crystal	space group	theory	remark	result
P-3m1 NiTe2(0001) on Pnnm FeSe2(001)	-	r²SCAN+rVV10	this method failed a lab check: work of separation	work of separation 0.628 J/m²
tetragonal tin(110)/cubic lanthanum hafnate (110) interface, fit 2	-	r²SCAN+rVV10	-	shortest distance across 2.13 Å; interface dipole 1.59 eV
trigonal Ni2In3(01-11)/orthorhombic zinc orthostannate (100) [spinel (110)] interface	-	r²SCAN+rVV10	-	shortest distance across 2.02 Å; interface dipole -0.244 eV
hexagonal magnesium(0001)/hexagonal niobium diboride (0001) interface, fit 3	-	r²SCAN+rVV10	-	work of separation 3.05 J/m²; shortest distance across 2.43 Å; contact potential -2.58 eV
C40 tantalum digermanide (0001)/tetragonal VNi3(112) interface	-	r²SCAN+rVV10	-	work of separation 4.49 J/m²; shortest distance across 2.36 Å; contact potential -0.666 eV
cubic indium phosphide (111)B/rhombohedral alumina(0001) heterointerface	-	r²SCAN+rVV10 with HSE06 band edges	-	valence offset (film less substrate) 2.38 eV; conduction offset (film less substrate) -4.44 eV
fcc gold(111)/orthorhombic CsCuO(110) interface	-	r²SCAN+rVV10	-	shortest distance across 3.64 Å; interface dipole 3.39 eV
cubic cadmium telluride (110)/rhombohedral barium titanate (11-20) heterointerface	-	r²SCAN+rVV10 with HSE06 band edges	-	valence offset (film less substrate) 2.10 eV; conduction offset (film less substrate) -0.276 eV
tetragonal zinc fluoride (100)/cubic silicon(100) interface, fit 2	-	r²SCAN+rVV10	-	shortest distance across 1.67 Å; interface dipole 0.223 eV
Y3Mo/amorphous silica interface	-	r²SCAN with HSE06 band edges	a learned potential made the glass; doubtful	hole barrier 6.17 eV
Hf2Sn intermetallic	P63/mmc	r²SCAN	-	magnetic moment 0.0 μB/atom
Ba0.5Pb0.5Hf0.5Ti0.5O3/BaHfxSn1−xO3 (x = 0.5) heterojunction on SrZr0.5Hf0.5O3(001)	-	a dielectric-dependent hybrid + spin-orbit coupling	this method failed a lab check: barrier for electrons	electron barrier from the first layer into the second 2.16 eV
monoclinic niobium diantimonide (10-1)/α-Pt2Si(101) interface	-	r²SCAN+rVV10	-	work of separation 1.52 J/m²; shortest distance across 2.53 Å; contact potential -0.286 eV
ruthenium(11-20)–WSi2N4 monolayer interface	-	r²SCAN+rVV10	-	unrelaxed work of separation 0.864 J/m²; spacing 2.28 Å; work function of the contact 4.44 eV; change of vacuum level on adding the sheet -0.966 eV
paraelectric barium aluminate (0001)/cubic silicon(100) interface, fit 3	-	r²SCAN+rVV10	-	shortest distance across 1.69 Å; interface dipole -3.46 eV
tetragonal Si3Ge(110) [diamond structure (100)]/orthorhombic silver copper sulfide (010) heterointerface	-	r²SCAN+rVV10 with HSE06 band edges	-	valence offset (film less substrate) 0.0320 eV; conduction offset (film less substrate) -0.272 eV
I4/mmm Ca4P2O(101) on Pnma YCuS2(100), fit 3	-	r²SCAN+rVV10	-	work of separation 0.762 J/m²; shortest distance across 2.74 Å; interface dipole -1.89 eV
Rh(111) on Zr-ended CaZrO3(010) (orthorhombic perovskite structure)	-	r²SCAN+rVV10 with HSE06 band edges	-	electron barrier 2.74 eV
R3m GeTe(11-20) on I4/mmm Ba2ZrO4(110), fit 2	-	r²SCAN+rVV10	-	work of separation 1.04 J/m²; shortest distance across 1.83 Å; interface dipole 1.41 eV
hexagonal technetium(10-10)/cubic cesium hydride (100) interface	-	r²SCAN+rVV10	this method failed a lab check: work of separation	work of separation 1.43 J/m²
cubic thorium mononitride (110)/monoclinic strontium metaniobate (101) interface	-	r²SCAN+rVV10	this method failed a lab check: work of separation	work of separation 2.56 J/m²
hexagonal BaAg5(11-21)/α-SnWO4(010) interface	-	r²SCAN+rVV10	this method failed a lab check: work of separation	work of separation 1.20 J/m²
indium monoselenide (0001) (P63/mmc)/zinc-blende beryllium telluride (111)B interface	-	r²SCAN+rVV10	-	work of separation 0.432 J/m²; shortest distance across 2.26 Å; interface dipole -1.02 eV
hexagonal magnesium diboride (10-11)/rutile ruthenium dioxide (110) interface	-	r²SCAN+rVV10	-	work of separation 3.28 J/m²; shortest distance across 1.40 Å; contact potential -1.93 eV